Computed values

Calculations on a (001) slab of Hf6C5O (C2/m) (terminated by half a plane of C2O over 3 Hf) with r2SCAN yield a work function of 5.17 eV.

Calculations on a P dopant on a N site in Y2(CN2)3 (C2/m) (site 4i at 0.01 0 0.24) with r2SCAN with HSE06 band edges (remark: further charges may be stable) yield a number of unpaired electrons in the +4 charge state of 0.00, a number of unpaired electrons in the +2 charge state of 0.00, a number of unpaired electrons in the +1 charge state of 1 and a number of unpaired electrons in the 0 charge state of 0.00.

Calculations on a random alloy of La0.25Gd1.75O3 (Ia-3) with r2SCAN yield a mixing energy per atom (ΔE_mix) of 5.5 meV per atom, an alloy interaction parameter of 0.126 eV per shared site, a total spin moment per atom of 0.00 μB per atom, a mass per unit volume of 7.40 g/cm3 and a V/V_Vegard − 1 of -0.1 %.

Calculations on an O vacancy defect in ordered Hf0.25Zr0.75O2 (I-42m) (site 8i at 0.25 0.25 0.1) with DD-RSH-CAM (remark: further charges may be stable) yield an ε(+2/0) − E_v of 5.14 eV and an E_c − ε(+2/0) of 1.68 eV.

Calculations on a (110) slab of Co7Ga (Fm-3m) (terminated by half a plane of Co over Co3Ga) with r2SCAN yield a mean tensile surface stress (τ_11 + τ_22)/2 of 2.5 N/m.

With r2SCAN, we obtain for a dilute As solute in ε-Ag3Sn (Pmmn) (remark: it replaces Sn) a solution energy referenced to the solute chemical potential at saturation of 0.46 eV and a volume difference relative to the pure host of -4.0 Å³ per solute atom.

Calculations on a (10-1) slab of CsCeF5 (P21/c) (terminated by 3 F over 2 F, F, CsCeF3, Cs2Ce2F2, CsCeF3, F, 2 F and 2 F, from the bulk band edges) with HSE06 yield a CBM depth below vacuum of 5.21 eV.

With r2SCAN with HSE06 band edges, we obtain for interstitial H in wurtzite BeTe (P63mc) a zero-phonon energy for electron capture at a centre of charge +1 of 1.90 eV, a Franck-Condon shift d_FC for capture of an electron by a center of charge +1 of 0.62 eV, a mean energy of the phonons coupled to electron capture by a center of charge +1 of 154 meV, a classical nonradiative multiphonon (NMP) barrier for electron capture in charge state +1 of 0.66 eV, a luminescence peak if a centre of charge +1 captures an electron radiatively of 1.28 eV and a spectral width of the emission at T = 300 K (e⁻ capture, initial q = +1) of 0.73 eV.

When Mn2V2O7 (phase not stated) is measured, the electron affinity is 3.9 eV (film, n-type, undoped, UPS and optical gap). Calculations on the (111) surface of β-Mn2V2O7 (C2/m) (ending in O over O, from the bulk band edges) with HSE06 yield a CBM depth below vacuum of 5.07 eV.

With r2SCAN, we obtain for a (110) slab of SrIr4B4 (P42/n) (terminated by half a plane of Sr over B) a mean tensile surface stress (τ_11 + τ_22)/2 of 2.3 N/m.

Calculations on the (001) surface of NdRuAsO (P4/nmm) (ending in As over 2 Ru) with r2SCAN yield a work function of 5.08 eV.

With r2SCAN, we obtain for a neutral Ru vacancy defect in Ti4RuRh3 (P4/mmm) (Ru-rich) a formation energy before geometry optimization of 2.34 eV and a change in total magnetic moment of 0.0 μB.

With r2SCAN with HSE06 band edges, we obtain for a Mg dopant on a Cu site in CuGaTeS (Cc) (in the growth that favours it most) (remark: further charges may be stable) a midgap formation energy of 0.90 eV.

Calculations on the H interstitial in InSiTe3 (C2/m) (in the growth that favours it most) with r2SCAN+rVV10 with HSE06 band edges (remark: further charges may be stable) yield a midgap formation energy of 1.40 eV.

With HSE06, we obtain for the Sn–Ga complex (Sn_In–Ga_In) in bixbyite In2O3 (Ia-3) a M_tot (q = +1) of 0 μB.

Calculations on the (01-11) surface of Mg3Nb6O11 (P-3m1) (ending in half a plane of Mg over Nb, from the bulk band edges) with HSE06 yield a CBM depth below vacuum of 1.99 eV.